Calculated properties

[ωB97X-D3(BJ)] gaseous RhHCl⁻, triplet, anion of: chlorohydridorhodium: Rh–H interatomic distance = 1.647 Å, Rh–Cl interatomic distance = 2.443 Å, angle subtended at Rh by Cl and H = 180 °
[r²SCAN+rVV10//rev-vdW-DF2] atomic hydrogen on the (111) surface of iridium precovered with 1.2 ethylcyclopentadienyl groups per square nanometer, 1.61 nm² cell (remark: the same calculation in rev-vdW-DF2 missed its lab check on clean surfaces; the clean surface's cell may differ in width): adsorption energy difference from the bare surface (positive if weaker) = 0.16 eV
[LAK ΔSCF on r²SCAN geometries] amorphous In-Ga-Zn oxide (In:Ga:Zn = 1:1:2), Zn atom (with a share of the trapped electrons; neighbours O at 1.94, 1.99 and 1.99 Å; nearest metal In at 2.53 Å; 4.38 Å from the defect) at interstitial H (charge -1; as a hydroxyl; nearest metals Zn at 2.6 Å, Zn at 2.6 Å, Ga at 2.6 Å, Ga at 2.6 Å and In at 2.9 Å) (remark: not checked against measurements; a learned potential made the glass; metals trap two of the electrons, and in HSE06 such forms are almost never as stable as charge +1; includes a lasting rearrangement of the glass; without the cell's charged background, about 0.2 eV higher per unit of positive charge): Zn 2p BE shift vs. mean Zn BE of the defect-free film = 0.14 eV
[harmonic transition-state theory on optB88-vdW//rev-vdW-DF2] CH3C(CH)CH* dissociation into CH3CCH* and CH* on the Al/Rh-terminated RhAl(110) surface (remark: the same calculation in rev-vdW-DF2 missed its lab check on barriers; the saddle has no imaginary mode on a rigid slab; the barrier may be too low, as DFT didn't follow the whole path): log10(k_f/s⁻¹) at 200 °C = 1.3, log10(k_f/s⁻¹) at 300 °C = 3.4, log10(k_f/s⁻¹) at 400 °C = 4.9, log10 of the reverse reaction rate per site in s⁻¹ at unit coverages and 300 °C = 3.4
[DLPNO-CCSD(T)/CBS//B3LYP-D4 plus ωB97M-V/SMD solvation with no outer waters] reaction [MoO4]²⁻ + H2O2 ⇌ [MoO3(O2)]²⁻ + H2O in aqueous solution, ligand, in any protonation state: peroxide (remark: not checked against measurements, and ωB97M-V/SMD's mean absolute error on binding constants is 8.1 log units): log K value for the reaction at 25 °C = 3.8
[HSE06 on r²SCAN+rVV10 geometries] m-phase Hf0.5Zr0.5O2 (P21/c) containing gadolinium at 12.5% and tantalum at 12.5% of all cations, stress-free, one quasi-random Hf12Zr12Gd4Ta4O64 cell (remark: not checked against measurements; 4f levels left out): highest occupied state relative to that of the ferroelectric Pca2_1 phase (anion alignment) = -0.02 eV, conduction band edge relative to that of the polar Pca21 phase, with levels aligned at the anions = -0.19 eV
[ωB97M-V//r²SCAN+rVV10] amorphous MoO3 with 4.1 OH/nm² (model of the native oxide on Mo), reaction [C4H9O3P]H* + MoO2Cl2 → [C4H9O3P]MoO2Cl* + HCl at a full inhibitor layer of butylphosphonic acid (bound by BuPO3H2 + OH* → PC4H10O3* + H2O; 3.4 per nm²), less one molecule per cell,, 1.46 nm² cell (remark: not checked against measurements; one patch of a glass that a learned potential made; the reference layer relaxed to a lower form): reaction energy before product desorption, relative to the separated reactants = -0.71 eV
[RPBE//rev-vdW-DF2] atomic aluminum adsorbed as a layer on W(110), 1.14 nm² cell (remark: not checked against measurements; lies above a mixture of thinner and denser layers in rev-vdW-DF2): adsorbate formation energy averaged over the layer, 3.5 nm⁻², taking Al(s) as the zero of energy for Al = -0.75 eV, adsorbate formation energy averaged over the layer, 5.3 nm⁻², taking Al(s) as the zero of energy for Al = -0.79 eV, adsorbate formation energy averaged over the layer, 7.0 nm⁻², taking Al(s) as the zero of energy for Al = -0.83 eV
[r²SCAN+rVV10] t-phase ZrO2 (P42/nmc) with 6.25% La (cation-site basis) and 1.56% compensating O vacancies (O-site basis), clamped to the polar phase's (001) plane at -3% biaxial strain, in its own lowest orientation, one quasi-random Zr30La2O63 cell (remark: not checked against measurements): shortest lattice parameter of the pseudocubic cell = 4.934 Å, intermediate-length cell edge in the pseudocubic setting = 5.141 Å, long-axis lattice parameter of the pseudocubic cell = 5.283 Å
[HSE06 on r²SCAN geometries] indium gallium oxide (amorphous, 1 In per 1 Ga), Ga atom (neighbours O at 1.81, 1.82, 1.87 and 1.93 Å; nearest metal Ga at 2.91 Å; 3.95 Å from the defect) at an O vacancy (charge +2; the missing O was bonded to 4 In; nearest metals In at 2.1 Å, In at 2.2 Å, In at 2.5 Å, In at 2.7 Å and Ga at 3.7 Å) (remark: such values missed their lab check; a learned potential made the glass; the sign means little, as η is near 1): nuclear quadrupole coupling constant C_Q of ⁷¹Ga = 15.1 MHz, asymmetry parameter η of the electric field gradient tensor = 0.88
[r²SCAN+rVV10] isolated slab with 6 metal-atom layers built from bulk antipolar Pbca ZrO2 in the (100) orientation, indexed on a 10.1 × 5.3 × 5.1 Å cell, with 1 × (O replaced by NH) on each face per 27 Å² cell (remark: not checked against measurements; sensitive to the arrangement of H; the k-mesh can miss a band edge): EA (bulk band edge, mean of both faces) = 2.58 eV
[r²SCAN+rVV10] slab model of the orthorhombic Pca21 Hf0.5Zr0.5O2 (010) surface (free-standing, 6 cation layers), polar axis c, Hf and Zr in alternate planes, at +1.5% biaxial strain, bare (remark: not checked against measurements): bulk stress σ_xx at the same strain (x along the 5.14 Å in-plane cell edge, tension positive) = 5.98 GPa, in-plane normal stress of the equally strained bulk transverse to the 5.14 Å lattice vector (positive in tension) = 5.53 GPa, absolute value of the bulk shear stress τ_xy at the film's strain (x along the 5.14 Å lattice vector, z along the film normal) = 0.01 GPa